Crystal & Space group & Functional & Remark & Result \\
\hline
β-brass (CuZn) & #221 & r2SCAN meta-GGA & - & median phonon energy weighted by contribution to the resistivity at 77 K 10 meV \\
CrNb$_{2}$O$_{6}$ & #15 & r²SCAN+U & without LO-TO splitting & highest Γ-point phonon frequency 902 1/cm \\